DFT results

aqueous [Ru(C3H4N2)2(H2O)4]³⁺, octahedral, doublet, ligand bound by 2 ring N, protonated at ring N ×2; ligand, in any protonation state: pyrazole
functional: B3LYP-D4/C-PCM with 12 explicit outer waters
mean bond length from Ru to the ligand's ring N: 2.018 Å
mean bond length from Ru to water: 2.084 Å
number of hydrogen bonds donated to the outer waters: 10
number of hydrogen bonds accepted from the outer waters: 1

[Ru(C$_{7}$H$_{3}$NO$_{4}$)(H$_{2}$O)$_{3}$]+ (solvent: water), octahedral, doublet, ligand bound by 2 carboxyl O and 1 ring N; ligand, in any protonation state: dipicolinate
functional: B3LYP-D4/C-PCM with 12 explicit outer waters
mean bond length from Ru to the ligand's ring N: 1.948 Å
mean bond length from Ru to the ligand's carboxyl O: 2.064 Å
mean bond length from Ru to water: 2.066 Å
number of hydrogen bonds donated to the outer waters: 6
number of hydrogen bonds accepted from the outer waters: 5